Simulation summary

Formula  Symmetry  Case  Functional  Remark  Result
Zn5CdSiO8  Immm, no. 71  -  GGA-PBEsol  -  volume 10.6 Å³ per atom
LiNiC2O6  R-3  -  mTASK  -  net magnetization 0.30 μB per atom
NaAlSiSe4  I-4, no. 82  in the unit cell of NaAlSiS4  vdW-DF2  doubtful  reciprocal of the direction-averaged inverse hole effective mass 1.412 m0
W5MoNi2  P-4m2, no. 115  -  HSE  -  density of electronic states g(E) within roughly 0.2 eV on either side of the Fermi level 0.758 states/eV per atom
Ta7Ru  I4/mmm, no. 139  -  GGA-PBEsol  -  density of electronic states g(E) within roughly 0.2 eV on either side of the Fermi level 0.839 states/eV per atom; arithmetic mean of the Voigt and Reuss shear moduli 77.10 GPa; Hill Young's modulus E_H 207.5 GPa; elastic modulus C11 321.1 GPa; elastic modulus C12 176.4 GPa; elastic modulus C13 173.2 GPa
C14H24Sn2  C2/m, no. 12  -  rVV10  doubtful  electron effective mass 2.29 m0
Mg3Cu2In2  R-3m  -  MACE-MPA-0 (machine-learned potential)  -  elastic modulus C44 20.58 GPa; VRH Poisson's ratio 0.359; isotropic aggregate V_P 3.714 km/s; isotropic aggregate V_S 1.743 km/s; Debye characteristic temperature from elastic data 216.5 K
Mn2GeAl  P4/mmm  -  GGA-PBEsol  -  elastic modulus C12 159.7 GPa; elastic modulus C13 165.4 GPa; elastic modulus C33 207.3 GPa; elastic modulus C44 105.5 GPa; largest local magnetic moment (spin contribution) 1.300 μ_B; VRH Poisson's ratio 0.345
AgCdAsS4  I-4, no. 82  -  EV93  -  electron effective mass 0.44 m0
Li2PdAl  F-43m  -  GGA-PBEsol  -  isotropic aggregate V_P 5.188 km/s; isotropic aggregate V_S 2.751 km/s; Debye characteristic temperature from elastic data 382.1 K
SrYF5  P4/mmm, no. 123  -  LDA  -  electron effective mass 0.74 m0
Ag3CuS2  I41/a, no. 88  -0.8% biaxial strain parallel to (001)  r²SCAN  doubtful  imaginary refractive index (589 nm) 0.526
CH3N3O2S  P-1, no. 2  +3% uniaxial deformation along [001]  rVV10  doubtful  electron effective mass 5.03 m0
Ru4AgPt3Al8  I4/mmm, no. 139  -  PET-OMat-S (machine-learned potential)  -  bulk modulus K 180 GPa
Rh8Cu  I4/mmm, no. 139  -  GFN1-xTB (tight binding)  -  lowest Γ-point phonon frequency excluding acoustic modes (imaginary reported as negative) 95.57 cm⁻¹
BePb3S4  I-42m, no. 121  -  GLLB-SC  -  reciprocal of the direction-averaged inverse hole effective mass 0.529 m0